DFT results

Calculations on Ni_Hf in monoclinic HfO₂ (charge +1, spin 1/2, about C1 symmetry, nucleus: Hf with 7 O at 2.03 to 2.40 Å, 2.4 Å from the atom with the most spin) with hybrid DFT (HSE06) (remark: hardly checked against measurements for such a metal; a lower, rearranged state exists; the ground state is unsure; the isotropic part lacks core polarization) yield a Hf-177 isotropic HFCC of -11.4 MHz and a ¹⁷⁷Hf anisotropic hyperfine parameter b (A∥ = a + 2b) of -0.56 MHz.